With DFT-LDA, we obtain for the (10-11) surface of CoPd [R-3m] (9.1 Å film) (remark: doubtful: it includes the strain energy of another functional's geometry) a surface energy of 2.3 J/m2. With GAM, we obtain for the (010) surface of WMoGeSi3 [Cmcm] (7.9 Å film) a density of states within about 0.2 eV of the Fermi level of 0.515 states/eV per atom. With HSE, we obtain for Sr2Zr3O8 (110) [C2/m] (t_film = 11.2 Å) an ionization potential of 6.5 eV. Calculations on a neutral Sb vacancy in SrPt5Sb [P-1] (42-atom cell, from the pure elements) with r²SCAN+SOC (remark: doubtful: it includes the strain energy of another functional's geometry) yield a formation energy of 2.9 eV. With DFT-LDA, we obtain for Mg2GeO4 [Fd-3m] (remark: doubtful: it includes the strain energy of another functional's geometry) a formation energy of -2.7 eV/atom. With MGGAC, we obtain for NiZn2Al6 (10-10) [P-62m] (t_film = 6.0 Å) a density of states within about 0.2 eV of the Fermi level of 0.321 states/eV per atom. With r²SCAN, we obtain for Zn at the Al position (Zn_Al) in Co2AlSi2 [P-3m1] (sublattice concentration 1/9) a lattice constant a of 3.895 Å, a lattice constant c of 4.583 Å, a mean distance from the doped site to its 6 nearest neighbours of 2.378 Å and a change in volume per atom of 0.050 %. With GGA-PBEsol, we obtain for Nb at the Zr position (Nb_Zr) in ScZr4 [C2/m] (sublattice concentration 1/24) a density of states within about 0.4 eV of the Fermi level of 1.397 states/eV per atom. With PET-OMAD-S (machine-learned potential), we obtain for Ge substituting for As (site 3 of 4) in In3Al3N2As4 [P3m1] (1 in 12) a substitution energy of 1.7 eV. Calculations on a sheet of FeNb2S6 [C2/m] (2 layers) with r²SCAN+rVV10 yield a density of states within about 0.2 eV of the Fermi level of 0.184 states/eV per atom, a spin polarisation near the Fermi level of -14.30 % and a largest spin moment on one atom of 2.530 μB. Calculations on Hf2TiNi2 (001) [Immm] (t_film = 8.4 Å) with PBEsol+DMFT yield a largest lasting moment of a d shell in the paramagnet of 0.298 μB, a largest instantaneous moment of a d shell of 1.652 μB and a mass enhancement of the quasiparticles of 1.130. Calculations on Y6Zn3Si2Ge [C2/m] with r²SCAN yield a formation energy of -0.6 eV/atom. Calculations on Nb2Mn3Ge [P63/mmc] with DFT-LDA yield a magnetic moment of 0.5 μB/atom. Calculations on LiHoSe2 [R-3m] with HISS yield a magnetic moment of 1.0 μB/atom. With r²SCAN, we obtain for Hf5TiC2N4 [C2/m] a lattice constant a of 16.52 Å, a lattice constant b of 3.189 Å, a lattice constant c of 5.547 Å and a β of the conventional cell of 109.2 °. With HSE, we obtain for the (100) surface of SrSnS2 [Pmn21] (8.3 Å film) a calculated band gap of 1.9 eV. With HSE, we obtain for the (11-20) surface of KMnVF6 [P312] (5.5 Å film) a calculated band gap of 4.2 eV. With HSE, we obtain for MnFe3Te4 [P-43m] (remark: not the ground state) a calculated band gap of 0.0 eV. Calculations on Nb3GaC [Cmcm] with GGA-PBEsol yield a formation energy of -0.6 eV/atom. With HSE, we obtain for CaCd2TeO6 [R3] a hole mass (harmonic mean over directions) of 3.595 m_e. With PBEsol+DMFT, we obtain for Y at the Bi position (Y_Bi) in R-phase BiFeO3 (sublattice concentration 1/8) a largest lasting moment of a d shell in the paramagnet of 4.685 μB and a largest instantaneous moment of a d shell of 4.714 μB. Calculations on Al at the Mg position (Al_Mg) in MgPd4In3 [I4/mmm] (sublattice concentration 1/4) with MACE-MPA-0 (machine-learned potential) yield a substitution energy of 0.1 eV. With GGA-PBEsol, we obtain for P at the N position (P_N) (site 4 of 5) in ordered Sc0.6Ga0.2Al0.2N [R3m] (sublattice concentration 1/20) a substitution energy of 3.6 eV. With GGA-PBEsol, we obtain for La4NiPd3Zn2 [Cm] a mean distance from Ni to its 10 nearest neighbours of 2.898 Å and a mean distance from Pd to its 10 nearest neighbours of 2.943 Å.